Simulation summary

monoclinic (P21/c) Hf0.5Zr0.5O2 with Ce on 3.12% of the cation sites (stress-free, one quasi-random Zr16Hf15CeO64 cell) was studied in hybrid DFT (HSE06), where its mean static permittivity (at fixed strain) equals 18.5, its lowest principal static permittivity (at fixed strain) equals 15.7, its middle principal static permittivity (at fixed strain) equals 19.1 and its highest principal static permittivity (at fixed strain) equals 20.8.
Within DFT (r2SCAN), the polar o-phase of HfO2 (Pca2₁) ((101) film, -3% epitaxial strain) (remark: not checked against measurements) is found to have a mean static permittivity (at fixed strain) of 20.5, a static permittivity normal to the film (at fixed strain) of 22.3, a mean optical permittivity of 4.73, a static permittivity along the long axis a (at fixed strain) of 18.6, a static permittivity along b (at fixed strain) of 20.4 and a static permittivity along the polar axis c (at fixed strain) of 22.4.
Within DFT (r2SCAN), vacancy-compensated Lu-doped Hf0.5Zr0.5O2 (monoclinic, P21/c) with 18.8% Lu on cation sites and 4.69% vacancies on O sites (relaxed lattice parameters and positions (zero stress), one Hf13Zr13Lu6O61 SQS, no configurational averaging) is found to have a mean static permittivity (at fixed strain) of 18.1, a lowest principal static permittivity (at fixed strain) of 16.1, a middle principal static permittivity (at fixed strain) of 18.4 and a highest principal static permittivity (at fixed strain) of 19.9.
Within DFT-LDA, polar orthorhombic (Pca21) HfO2 with La on 6.25% of the cation sites and Ta on 6.25% of the cation sites (stress-free, one quasi-random Hf28La2Ta2O64 cell) is found to have a mean static permittivity (at fixed strain) of 22.8, a static permittivity along the long axis a (at fixed strain) of 20.4, a static permittivity along b (at fixed strain) of 25.4 and a static permittivity along the polar axis c (at fixed strain) of 22.6.
ZrO2:Ce (Pca2₁, Ce on 6.25% of cation sites) ((111) film, -1% biaxial strain, one Zr30Ce2O64 SQS) was studied in DFT-LDA (remark: not checked against measurements), where its mean static permittivity (at fixed strain) equals 25.5, its static permittivity normal to the film (at fixed strain) equals 26.0, its mean optical permittivity equals 5.66, its static permittivity along the long axis a (at fixed strain) equals 21.7, its static permittivity along b (at fixed strain) equals 27.0 and its static permittivity along the polar axis c (at fixed strain) equals 27.6.
monoclinic ZrO2 (space group P21/c) in which aluminum substitutes for 12.5% of the cations, filling one by one consecutive cation layers normal to b of the polar phase, and 3.12% of the oxygen sites are left empty to compensate (no external stress, supercell composition Zr28Al4O62) was studied in DFT (r2SCAN) (remark: the monoclinic phase is strongly distorted), where its mean static permittivity (at fixed strain) equals 18.7, its lowest principal static permittivity (at fixed strain) equals 16.2, its middle principal static permittivity (at fixed strain) equals 18.9 and its highest principal static permittivity (at fixed strain) equals 21.0.
Within DFT-LDA, the Ruddlesden-Popper phase Sr5Ti4O13 ((001) film at +1% biaxial strain, space group Cmc21, the ideal Ruddlesden-Popper cell's axes a ≤ b, single domain at 0 K and fixed strain) (remark: the same calculation in r2SCAN+rVV10 missed its lab check; functionals disagree on how polar it is; the cell is polar, so this may be a frozen ferroelectric's response; its symmetry isn't settled) is found to have a mean static permittivity of 259, a static permittivity normal to the film of 40.2, a static permittivity along a of 368, a static permittivity along b of 368 and a static permittivity along c of 40.2.
Within DFT (PBEsol), polar Pca2₁ HfO2 containing Sm on 18.8% of cation sites together with compensating O-site vacancies on 4.69% of O sites (relaxed lattice parameters and positions (zero stress), one Hf26Sm6O61 SQS, no configurational averaging) (remark: the polar phase is strongly distorted) is found to have a mean static permittivity (at fixed strain) of 25.8, a static permittivity along the long axis a (at fixed strain) of 22.5, a static permittivity along b (at fixed strain) of 25.5 and a static permittivity along the polar axis c (at fixed strain) of 29.4.
tetragonal P42/nmc Hf0.5Zr0.5O2 with In substituting 18.8% of the cation sites and charge-compensating vacancies on 4.69% of the O sites (relaxed lattice parameters and positions (zero stress), one Hf13Zr13In6O61 SQS, no configurational averaging) was studied in DFT (PBEsol) (remark: the same calculation in r2SCAN+rVV10 missed its lab check; the tetragonal cell is distorted, and is tetragonal only on average; nearer to cubic than to tetragonal), where its mean static permittivity (at fixed strain) equals 29.7, its lowest principal static permittivity (at fixed strain) equals 25.1, its middle principal static permittivity (at fixed strain) equals 31.4 and its highest principal static permittivity (at fixed strain) equals 32.6.
vacancy-compensated La-doped Hf0.5Zr0.5O2 (monoclinic, P21/c) with 12.5% La on cation sites and 3.12% vacancies on O sites (epitaxial constraint: polar phase (001), biaxial strain -2%, orientation of lowest energy for this phase, 1 SQS, Hf14Zr14La4O62) was studied in r²SCAN+rVV10 (remark: not checked against measurements), where its mean static permittivity (at fixed strain) equals 20.0, its static permittivity normal to the film (at fixed strain, with its long axis along the film's normal and its twofold axis in the film's plane) equals 17.6, its mean optical permittivity equals 4.68, its lowest principal static permittivity (at fixed strain) equals 17.5, its middle principal static permittivity (at fixed strain) equals 19.8 and its highest principal static permittivity (at fixed strain) equals 22.5.
monoclinic (P21/c) Hf0.5Zr0.5O2 with Lu on 6.25% of the cation sites and compensating vacancies on 1.56% of the O sites (clamped to the polar phase's (001) plane at 0% biaxial strain, in its own lowest orientation, one quasi-random Hf15Zr15Lu2O63 cell) was studied in DFT-LDA (remark: not checked against measurements), where its mean static permittivity (at fixed strain) equals 18.0, its static permittivity normal to the film (at fixed strain, with its long axis along the film's normal and its twofold axis in the film's plane) equals 15.2, its mean optical permittivity equals 5.09, its lowest principal static permittivity (at fixed strain) equals 15.0, its middle principal static permittivity (at fixed strain) equals 19.2 and its highest principal static permittivity (at fixed strain) equals 19.9.
layered Al-doped Pca2₁ HfO2, Al on 6.25% of cation sites filling adjacent cation planes ⊥ b in turn, with compensating vacancies on 1.56% of O sites (no external stress, supercell composition Hf30Al2O63) was studied in hybrid DFT (HSE06), where its mean static permittivity (at fixed strain) equals 21.8, its static permittivity along the long axis a (at fixed strain) equals 17.8, its static permittivity along b (at fixed strain) equals 23.3 and its static permittivity along the polar axis c (at fixed strain) equals 24.4.
polar Pca2₁ HfO2 containing Mg on 3.12% of cation sites together with compensating O-site vacancies on 1.56% of O sites ((001) film, +1% biaxial strain, one Hf31MgO63 SQS) was studied in DFT (PBEsol) (remark: not checked against measurements), where its mean static permittivity (at fixed strain) equals 23.1, its static permittivity normal to the film (at fixed strain) equals 23.4, its mean optical permittivity equals 5.05, its static permittivity along the long axis a (at fixed strain) equals 20.4, its static permittivity along b (at fixed strain) equals 25.5 and its static permittivity along the polar axis c (at fixed strain) equals 23.4.
(Sc, F) co-substituted perovskite CaTiO3 (1 Sc on Ti sites and 1 F on O sites per 8 formula units) (most favorable arrangement found, cell and ions relaxed, space group P1, pseudo-cubic axes with a ≤ b ≤ c, monodomain fixed-strain response at 0 K) was studied in r²SCAN+rVV10 with PBEsol's Born charges and ε∞ (remark: this method missed its lab check; functionals disagree on how polar it is; the cell is polar, so this may be a frozen ferroelectric's response; r2SCAN+rVV10 overestimates undoped CaTiO3's permittivity), where its mean static permittivity equals 165, its static permittivity along a equals 130, its static permittivity along b equals 236 and its static permittivity along c equals 128.
Within DFT (PBEsol), perovskite CaTiO3 with 1 Ca for Ti and 1 O vacancy in 8 formula units (lowest arrangement found, stress-free, space group P1, pseudocubic axes a ≤ b ≤ c, single domain at 0 K and fixed strain) (remark: the same calculation in r2SCAN+rVV10 missed its lab check; the cell is polar, so this may be a frozen ferroelectric's response; r2SCAN+rVV10 overestimates undoped CaTiO3's permittivity) is found to have a mean static permittivity of 90.7, a static permittivity along a of 147, a static permittivity along b of 47.3 and a static permittivity along c of 78.2.
TiO2 (anatase) ((001) film clamped to the lattice of SrRuO3, space group P41212, the ideal anatase cell's axes a ≤ b, single domain at 0 K and fixed strain) was studied in r²SCAN+rVV10 with PBEsol's Born charges and ε∞ (remark: this method missed its lab check), where its mean static permittivity equals 61.9, its static permittivity normal to the film equals 51.9, its static permittivity along a equals 66.8, its static permittivity along b equals 66.8 and its static permittivity along c equals 51.9.
Within DFT (r2SCAN), polar Pca2₁ Hf0.5Zr0.5O2 containing Sc on 6.25% of cation sites together with compensating O-site vacancies on 1.56% of O sites ((111) film, 0% biaxial strain, one Hf15Zr15Sc2O63 SQS) (remark: not checked against measurements) is found to have a mean static permittivity (at fixed strain) of 23.4, a static permittivity normal to the film (at fixed strain) of 23.0, a mean optical permittivity of 4.83, a static permittivity along the long axis a (at fixed strain) of 20.3, a static permittivity along b (at fixed strain) of 24.8 and a static permittivity along the polar axis c (at fixed strain) of 25.1.
Within hybrid DFT (HSE06), monoclinic (P21/c) Hf0.5Zr0.5O2 with Ga on 6.25% of cation sites and F on 3.12% of anion sites (relaxed lattice parameters and positions (zero stress), one Hf15Zr15Ga2O62F2 SQS, no configurational averaging) is found to have a mean static permittivity (at fixed strain) of 17.8, a lowest principal static permittivity (at fixed strain) of 15.1, a middle principal static permittivity (at fixed strain) of 18.7 and a highest principal static permittivity (at fixed strain) of 19.5.
Within hybrid DFT (HSE06), ZrO2 in the monoclinic P21/c phase with cation-site fractions of 3.12% Al and 3.12% Sc and a compensating O-site vacancy fraction of 1.56% (relaxed lattice parameters and positions (zero stress), one Zr30AlScO63 SQS, no configurational averaging) is found to have a mean static permittivity (at fixed strain) of 19.2, a lowest principal static permittivity (at fixed strain) of 16.6, a middle principal static permittivity (at fixed strain) of 20.0 and a highest principal static permittivity (at fixed strain) of 20.9.
Within DFT (r2SCAN), ZrO2:Ti (Pca2₁, Ti on 6.25% of cation sites) ((001) film, -1% biaxial strain, one Zr30Ti2O64 SQS) (remark: not checked against measurements) is found to have a mean static permittivity (at fixed strain) of 27.6, a static permittivity normal to the film (at fixed strain) of 30.7, a mean optical permittivity of 5.15, a static permittivity along the long axis a (at fixed strain) of 22.9, a static permittivity along b (at fixed strain) of 29.3 and a static permittivity along the polar axis c (at fixed strain) of 30.7.
monoclinic HfO2, space group P21/c, with Ti substituted on 6.25% of the cation sublattice (epitaxial constraint: polar phase (111), biaxial strain 0%, orientation of lowest energy for this phase, 1 SQS, Hf30Ti2O64) was studied in r²SCAN+rVV10 (remark: not checked against measurements; the monoclinic phase is strongly distorted), where its mean static permittivity (at fixed strain) equals 25.5, its static permittivity normal to the film (at fixed strain, with its long axis at about 55° to the film's normal, its twofold axis at about 55° to the film's normal and the normal within its acute angle) equals 20.9, its mean optical permittivity equals 4.66, its lowest principal static permittivity (at fixed strain) equals 15.9, its middle principal static permittivity (at fixed strain) equals 23.7 and its highest principal static permittivity (at fixed strain) equals 36.9.
tetragonal P42/nmc HfO2 with Sb substituting 18.8% of the cation sites and charge-compensating vacancies on 4.69% of the O sites (relaxed lattice parameters and positions (zero stress), one Hf26Sb6O61 SQS, no configurational averaging) was studied in hybrid DFT (HSE06) (remark: the same calculation in r2SCAN+rVV10 missed its lab check; the tetragonal cell is distorted, and is tetragonal only on average), where its mean static permittivity (at fixed strain) equals 27.0, its lowest principal static permittivity (at fixed strain) equals 22.3, its middle principal static permittivity (at fixed strain) equals 28.6 and its highest principal static permittivity (at fixed strain) equals 30.2.
Within r²SCAN+rVV10, vacancy-compensated Al-doped HfO2 (monoclinic, P21/c) with 12.5% Al on cation sites and 3.12% vacancies on O sites (epitaxial constraint: polar phase (111), biaxial strain -2%, orientation of lowest energy for this phase, 1 SQS, Hf28Al4O62) (remark: not checked against measurements) is found to have a mean static permittivity (at fixed strain) of 18.4, a static permittivity normal to the film (at fixed strain, with its long axis at about 55° to the film's normal, its twofold axis at about 55° to the film's normal and the normal within its acute angle) of 17.9, a mean optical permittivity of 4.37, a lowest principal static permittivity (at fixed strain) of 13.9, a middle principal static permittivity (at fixed strain) of 18.7 and a highest principal static permittivity (at fixed strain) of 22.7.
r-TiO2 (rutile phase) ((101) film strained 50% of the way to the lattice of RhO2, space group P21/c, the ideal rutile cell's axes, single domain at 0 K and fixed strain) was studied in r²SCAN+rVV10 with PBEsol's Born charges and ε∞ (remark: this method missed its lab check; functionals disagree over twofold along one direction; undoped rutile TiO2 comes out much too soft), where its mean static permittivity equals 258, its static permittivity normal to the film equals 340, its static permittivity along a equals 240, its static permittivity along b equals 196 and its static permittivity along c equals 338.